Computed values

| Crystal | Functional | Volume [Å3/atom] |
|---|---|---|
| MgCu2-type Al2Gd | PBE | 20.6 |